Calculated properties

We ran GGA-PBEsol on the (110) surface of tetragonal LaPtAs (space group I4_1md) (7.4 Å thin film) (remark: doubtful: the gap is so narrow that the bands may be crossed or inverted) and found that its theoretical band gap is 0.0 eV.

When monoclinic ScAgTe2 (space group P2/m) is calculated with WC, the theoretical band gap is 0.3 eV.

When triclinic Se5S3 (space group P1) is calculated with revM11, the theoretical band gap is 6.1 eV.

When the (010) surface of orthorhombic RbAu2PSe4 (space group I222) (12.0 Å thin film) is calculated with HISS, the theoretical band gap is 3.0 eV.

When a film, in (010) orientation, of InSn5 (film thickness ca. 14 Å, Miller indices {110} referred to the underlying tetragonal lattice) is calculated with HSE, the theoretical band gap is 0.0 eV.

When the (11-20) surface of hexagonal Mg4IrPtAl2 (space group P-6m2) (10.8 Å thin film) is calculated with HSE, the theoretical band gap is 0.0 eV.

We ran HSE on orthorhombic ScInN2 (space group Pmc2_1) and found that its theoretical band gap is 2.8 eV.

We ran HSE on the (110) surface of tetragonal HfZr4C4N (space group I4/mmm) (4.6 Å thin film) and found that its theoretical band gap is 0.0 eV.

When the (010) surface of monoclinic RbGaP (space group C2/m) (5.9 Å thin film) is calculated with HSE, the theoretical band gap is 0.7 eV.

When the (11-20) surface of rhombohedral La2AsTe (space group R-3m) (11.0 Å thin film) is calculated with r²SCAN, the theoretical band gap is 0.0 eV.

We ran r2SCAN+rVV10 on the (11-20) surface of rhombohedral MgPbSe2 (space group R3m) (12.0 Å thin film) and found that its theoretical band gap is 1.8 eV.

When trigonal Mg2ScPd2 (space group P-3m1) is calculated with rev-vdW-DF2, the theoretical band gap is 0.0 eV.